First-principles data

| formula | symmetry | system | method | remark | result |
|---|---|---|---|---|---|
| Pd2Au2Cu | C2/m | (110) surface, 10.6 Å film | EAM (force field) | - | E_surf 1.54 J m⁻² |
| Zr5VRu4 | P4/mmm | - | SevenNet-0 (machine-learned potential) | not the ground state | frequency of the lowest Γ-point optical mode (negative values denote imaginary frequencies) 34.87 cm⁻¹ |
| D024 TiPd3 | - | arsenic on the titanium site (AsTi) (site 2 of 2), 25% As substitution | LAK | - | density of states within about 0.4 eV of the Fermi energy 0.510 states/eV per atom |
| TaRu6Ga5 | Cmmm | - | rMS-RPBEl | doubtful: it includes the strain energy of another functional's geometry | formation enthalpy -0.44 eV atom⁻¹ |
| Y8Ge5Te | I-4 | lead on the germanium site (PbGe) (site 1 of 2), 1 of 10 replaced | DFT (PBEsol) | - | substitution energy 0.89 eV |
| Ca4BiAsO | Cmcm | - | EV93 | - | harmonic average of the effective mass of holes over crystal directions 0.260 m_e |
| Ge4SSe3 | - | Te substituting for Se (site 1 of 2) in a sheet, 16.7% Te | HLE17 | - | E_vac − E_CBM 4.13 eV |
| Hf3RuPd2(1 1 0) slab | P4/mmm | 9.0 Å thick film | HSE06 hybrid DFT | - | work function 3.99 eV |
| Zr3GeSi | C2/m | neutral missing zirconium atom (VZr) (next to 2 Ge and 2 Si), 30-atom cell, chemical potentials of the pure elements | r2SCAN meta-GGA | - | defect formation energy 3.23 eV |
| Ga3Al3NAs5 | Pm | neutral Al vacancy (next to 2 N), 24-atom cell | DFT (PBEsol) | - | density of states within about 0.4 eV of the Fermi energy 0.245 states/eV per atom |
| Ga3NAsSb(0 1 0) slab | Cm | 3.8 Å thick film | DFT (PBEsol) | - | IP 5.31 eV |
| Au7AgIn6Sn2 | Pmm2 | - | HSE06 hybrid DFT | - | density of states within about 0.4 eV of the Fermi energy 0.289 states/eV per atom |
| Ir5CoAl4(1 1 0) slab | P4/mmm | 4.2 Å thick film | r2SCAN meta-GGA | - | net magnetic moment μ 0.33 μ_B/atom |
| Sr2RuAlO6 | Fm-3m | neutral Al vacancy, 40-atom cell, from the pure elements | DFT (PBEsol) | not the ground state; doubtful | defect formation energy 8.44 eV |
| Al5Ga3As6Sb2 | Cm | - | DFT (PBEsol) | doubtful: the gap is so narrow that the bands may be inverted | harmonic average of the effective mass of holes over crystal directions 0.174 m_e |
| CoPd3Ni4(1 0 0) slab | I4/mmm | 9.2 Å thick film | r2SCAN meta-GGA | - | density of states within about 0.2 eV of the Fermi energy 1.022 states/eV per atom; spin polarization around the Fermi energy -72.80 %; largest on-site spin moment 2.192 μB |
| Pd5SnP | P4/mmm | In substituting for Sn, 1 in 4 | DFT-LDA | - | density of states within about 0.4 eV of the Fermi energy 0.363 states/eV per atom |
| ZrTiPt2Si2 | Pmc21 | copper on the platinum site (CuPt) (next to 2 Pt, 4 Si, 4 Ti and 2 Zr), 1 of 8 replaced | HISS | - | density of states within about 0.4 eV of the Fermi energy 0.251 states/eV per atom |
| Hg2Zn2STe3 | Cm | (010) surface, 8.7 Å film | HSE06 hybrid DFT | - | IP 5.82 eV |
| ScTe | P63/mmc | (11-20) surface, 6.1 Å film | HSE06 hybrid DFT | - | density of states within about 0.4 eV of the Fermi energy 0.509 states/eV per atom |
| LaCuO3 | P21/c | neutral missing lanthanum atom (VLa), 40-atom cell, chemical potentials of the pure elements | HSE06 hybrid DFT | doubtful: the cell isn't fully relaxed | defect formation energy 13.37 eV |
| B2 ScZn(1 1 0) slab | - | 7.0 Å thick film | DFT-LDA | - | density of states within about 0.2 eV of the Fermi energy 1.038 states/eV per atom |
| MgCd5Te6 | R3 | neutral Te interstitial, 24-atom cell, from the pure elements | DFT (PBEsol) | - | defect formation energy 1.42 eV |
| BaAgBi | P-6m2 | - | vdW-DF2 | - | density of states within about 0.2 eV of the Fermi energy 0.118 states/eV per atom |